Simulation summary

- W2 cluster on H-terminated Si(111) (one H per top Si atom), putative global minimum, including any reaction with the surface: HSE06+D3(BJ)//r2SCAN+rVV10 (remark: the same calculation in r2SCAN+rVV10 missed its lab check; it reacts with the surface, and a lower structure may well be missing) binding energy per atom against isolated adatoms (positive if bound) 0.13 eV, binding energy per atom against free atoms (positive if bound) 4.74 eV
- 1T-HfS2-monolayer-supported Rh2 cluster, putative global minimum, including any reaction with the surface: HSE06+D3(BJ)//r2SCAN+rVV10 (remark: the same calculation in r2SCAN+rVV10 missed its lab check; it reacts with the surface, and a lower structure may well be missing) binding energy per atom against isolated adatoms (positive if bound) 0.53 eV, binding energy per atom against free atoms (positive if bound) 4.47 eV
- Cu_4 cluster adsorbed on a freestanding MoS2 monolayer with a top-side S vacancy concentration of 1/16, most stable configuration found, no reaction with the surface: rev-vdW-DF2 (remark: the same calculation in r2SCAN+rVV10 missed its lab check; each separated part has a vacancy of its own) binding energy per atom against isolated adatoms (positive if bound) -0.23 eV, energy to detach one atom as an isolated adatom -0.02 eV, energy to split into adsorbed clusters of 2 and 2 atoms 1.04 eV
- adsorbed iridium cluster of 6 atoms on the clean W-terminated WC(0001) surface, most stable configuration found, no reaction with the surface: RPBE (remark: the same calculation in r2SCAN+rVV10 missed its lab check; a larger cell may hold a lower, longer shape) binding energy per atom against isolated adatoms (positive if bound) 0.19 eV, energy to detach one atom as an isolated adatom 0.14 eV, energy per atom relative to the bulk metal -0.25 eV, binding energy per atom against free atoms (positive if bound) 6.78 eV, energy to split into adsorbed clusters of 4 and 2 atoms 0.49 eV, energy to split into adsorbed clusters of 3 and 3 atoms 0.28 eV
- a 5-atom Sb cluster on Ru(0001), lowest form found, unreacted with the surface: DFT-PBEsol (remark: the same calculation in r2SCAN+rVV10 missed its lab check) binding energy per atom against isolated adatoms (positive if bound) 0.04 eV, binding energy per atom against free atoms (positive if bound) 4.94 eV, energy to split into adsorbed clusters of 3 and 2 atoms -0.12 eV
- adsorbed manganese cluster of 3 atoms on the clean Ti-terminated TiN(111) surface, most stable configuration found, no reaction with the surface: r2SCAN+rVV10 (remark: this method missed its lab check; the slab's magnetism may be an artefact) binding energy per atom against isolated adatoms (positive if bound) 0.28 eV, energy to detach one atom as an isolated adatom 0.91 eV, binding energy per atom against free atoms (positive if bound) 3.34 eV
- Ni3/Cu(100), most stable configuration found, no reaction with the surface: RPBE (remark: the same calculation in r2SCAN+rVV10 missed its lab check) binding energy per atom against isolated adatoms (positive if bound) 0.29 eV, energy to detach one atom as an isolated adatom 0.43 eV, energy per atom relative to the bulk metal 0.88 eV, binding energy per atom against free atoms (positive if bound) 3.25 eV
- a 2-atom Ti cluster on bare ZrN(100), lowest form found, unreacted with the surface: r2SCAN+rVV10 (remark: this method missed its lab check) binding energy per atom against isolated adatoms (positive if bound) 0.51 eV, energy to detach one atom as an isolated adatom 1.01 eV, energy per atom relative to the bulk metal 1.21 eV, binding energy per atom against free atoms (positive if bound) 3.67 eV
- Fe_4 on graphene, most stable configuration found, no reaction with the surface: rev-vdW-DF2 (remark: the same calculation in r2SCAN+rVV10 missed its lab check; a cluster changed between flat and heaped in this method) binding energy per atom against isolated adatoms (positive if bound) 1.65 eV, energy to detach one atom as an isolated adatom 2.49 eV, energy per atom relative to the bulk metal 2.52 eV, binding energy per atom against free atoms (positive if bound) 2.51 eV, energy to split into adsorbed clusters of 2 and 2 atoms 3.15 eV
- Al_2 on low-temperature (α) cristobalite SiO2(101), 4.9 F·nm⁻², most stable configuration found, no reaction with the surface: HSE06+D3(BJ)//r2SCAN+rVV10 (remark: the same calculation in r2SCAN+rVV10 missed its lab check; rests on an intact structure that is metastable against reacting with the surface) binding energy per atom against isolated adatoms (positive if bound) 0.68 eV, energy to detach one atom as an isolated adatom 1.36 eV, binding energy per atom against free atoms (positive if bound) 1.04 eV
- Rh_3 cluster on the clean Ta-terminated θ-TaN(0001) surface, most stable configuration found, no reaction with the surface: DFT-PBEsol (remark: the same calculation in r2SCAN+rVV10 missed its lab check) binding energy per atom against isolated adatoms (positive if bound) -0.02 eV, energy to detach one atom as an isolated adatom 0.04 eV, energy per atom relative to the bulk metal -0.84 eV, binding energy per atom against free atoms (positive if bound) 7.51 eV
- Cu_2 cluster on β-Si3N4(10-10) with 4.5 NH2 and 4.5 NH groups per nm², most stable configuration found, no reaction with the surface: HSE06+D3(BJ)//r2SCAN+rVV10 (remark: the same calculation in r2SCAN+rVV10 missed its lab check; may include a change of the surface itself) binding energy per atom against isolated adatoms (positive if bound) 0.93 eV, energy to detach one atom as an isolated adatom 1.87 eV, binding energy per atom against free atoms (positive if bound) 1.92 eV
- Mo5/Ti(0001), most stable configuration found, no reaction with the surface: RPBE (remark: the same calculation in r2SCAN+rVV10 missed its lab check; the slab's magnetism may be an artefact) binding energy per atom against isolated adatoms (positive if bound) 0.65 eV, energy per atom relative to the bulk metal 0.81 eV, binding energy per atom against free atoms (positive if bound) 4.84 eV
- a 4-atom Au cluster on Co(0001), lowest form found, unreacted with the surface: r2SCAN+rVV10 (remark: this method missed its lab check; a larger cell may hold a lower, longer shape) binding energy per atom against isolated adatoms (positive if bound) 0.11 eV, energy to detach one atom as an isolated adatom 0.08 eV, energy per atom relative to the bulk metal 0.10 eV, binding energy per atom against free atoms (positive if bound) 3.72 eV, energy to split into adsorbed clusters of 2 and 2 atoms 0.26 eV
- a 2-atom Pt cluster on bare MgO(100), lowest form found, unreacted with the surface: DFT-PBEsol (remark: the same calculation in r2SCAN+rVV10 missed its lab check) binding energy per atom against isolated adatoms (positive if bound) 0.44 eV, energy to detach one atom as an isolated adatom 0.87 eV, energy per atom relative to the bulk metal 3.09 eV
- cluster of 6 Au atoms on adsorbate-free Ge(100) in the p(2×2) buckled-dimer reconstruction, most stable configuration found, no reaction with the surface: rev-vdW-DF2 (remark: the same calculation in r2SCAN+rVV10 missed its lab check; may include a change of the surface itself; rests on an intact structure that is metastable against reacting with the surface) binding energy per atom against isolated adatoms (positive if bound) 0.37 eV
- Mo4/W(110), most stable configuration found, no reaction with the surface: DFT-PBEsol (remark: the same calculation in r2SCAN+rVV10 missed its lab check) binding energy per atom against isolated adatoms (positive if bound) 0.37 eV, energy to detach one atom as an isolated adatom 0.79 eV, energy per atom relative to the bulk metal 0.54 eV, binding energy per atom against free atoms (positive if bound) 6.58 eV, energy to split into adsorbed clusters of 2 and 2 atoms 0.89 eV
- clean α-Al2O3(0001) surface with an adsorbed Pt_4 cluster, most stable configuration found, no reaction with the surface: DFT-PBEsol (remark: the same calculation in r2SCAN+rVV10 missed its lab check; the flat form isn't level) binding energy per atom against isolated adatoms (positive if bound) 1.84 eV, energy to detach one atom as an isolated adatom 2.75 eV, energy per atom relative to the bulk metal 2.04 eV, energy to split into adsorbed clusters of 2 and 2 atoms 3.29 eV
- 2-atom W cluster on bare bixbyite In2O3(111), putative global minimum, including any reaction with the surface: r2SCAN+rVV10 (remark: this method missed its lab check; it reacts with the surface, and a lower structure may well be missing) binding energy per atom against isolated adatoms (positive if bound) -0.23 eV, energy per atom relative to the bulk metal 1.70 eV, binding energy per atom against free atoms (positive if bound) 6.65 eV
- Ta_5 on monolayer h-BN, most stable configuration found, no reaction with the surface: rev-vdW-DF2 (remark: the same calculation in r2SCAN+rVV10 missed its lab check) binding energy per atom against isolated adatoms (positive if bound) 4.39 eV, energy to detach one atom as an isolated adatom 5.77 eV, energy per atom relative to the bulk metal 3.17 eV, binding energy per atom against free atoms (positive if bound) 5.08 eV, energy to split into adsorbed clusters of 3 and 2 atoms 5.53 eV
- supported W_3 cluster on bare InP(110), putative global minimum, including any reaction with the surface: rev-vdW-DF2 (remark: the same calculation in r2SCAN+rVV10 missed its lab check; may include a change of the surface itself; an atom lies within the surface; it reacts with the surface, and a lower structure may well be missing) binding energy per atom against isolated adatoms (positive if bound) 0.73 eV, energy per atom relative to the bulk metal 1.90 eV, binding energy per atom against free atoms (positive if bound) 6.83 eV
- 1T-PtSe2-monolayer-supported Co4 cluster, most stable configuration found, no reaction with the surface: rev-vdW-DF2 (remark: the same calculation in r2SCAN+rVV10 missed its lab check; rests on an intact structure that is metastable against reacting with the surface; a cluster reacted with the surface in this method; the heaped form may be barely stable, or a saddle; the flat form isn't level) binding energy per atom against isolated adatoms (positive if bound) 0.65 eV, energy per atom relative to the bulk metal 2.02 eV, binding energy per atom against free atoms (positive if bound) 3.15 eV, energy to split into adsorbed clusters of 2 and 2 atoms 1.96 eV
- Pt6/Ag(111), most stable configuration found, no reaction with the surface: RPBE (remark: the same calculation in r2SCAN+rVV10 missed its lab check; the program warned about an electronic state) binding energy per atom against isolated adatoms (positive if bound) 0.79 eV, energy per atom relative to the bulk metal 0.85 eV, binding energy per atom against free atoms (positive if bound) 3.98 eV, energy to split into adsorbed clusters of 3 and 3 atoms 1.88 eV